Calculated properties

HSE06 run on Ti3MnFe2 (P4/mmm), at 8 GPa finished: magnetic moment = 0.09 μB/atom
SevenNet-0 (machine-learned potential) run on RbHgInF6 (P312) finished: shear modulus (Hill average) = 8.65 GPa, Young's modulus (Hill average) = 22.85 GPa, elastic constant C11 = 44.82 GPa, elastic constant C12 = 27.51 GPa, elastic constant C13 = 11.53 GPa, elastic constant C33 = 21.84 GPa
HISS run on Ni2VPO7 (Cm) finished: hole mass (harmonic mean over directions) = 1.423 m_e, largest spin moment on one atom = 1.785 μB
PBEsol run on PdRhIn₂ (Fm3̄m) finished: volume = 16.7 Å³/atom
rMGGAC run on BeHg4S3Te2 (R3m) finished: theoretical band gap = 0.00 eV
r2SCAN run on Hf₂PtNiGe₂ (R3m), at the lattice parameters of Ti₂PtNiGe₂ finished: lowest optical phonon at the zone centre (negative if imaginary) = 98.56 cm⁻¹
r2SCAN run on In₄NP₂As (Amm2) (remark: without LO-TO splitting) finished: highest zone-center phonon = 446 cm-1
LDA (VWN) run on In₂SrCl₂Br₂ (C2/m) finished: theoretical band gap = 2.57 eV
PET-OMat-S (machine-learned potential) run on NdInOSe2 (P4/nmm), at 4.5 GPa finished: volume = 21.5 Å³/atom
MS-PBEl run on Li4OI2 (I4/mmm) (remark: doubtful: it relaxed to a cell whose proportions differ from the given one's by over 8%) finished: theoretical smallest direct gap = 5.036 eV
PBEsol run on CaPdZnGa (R3m) finished: elastic constant C13 = 26.46 GPa, elastic constant C33 = 65.64 GPa, elastic constant C44 = 19.61 GPa, Drude plasma energy (mean over directions) = 5.665 eV, Drude plasma energy (in the basal plane) = 6.498 eV, Drude plasma energy (along c) = 3.440 eV
RPA@r2SCAN run on PtNi2Si3 (P4/mmm) finished: formation energy = -0.12 eV/atom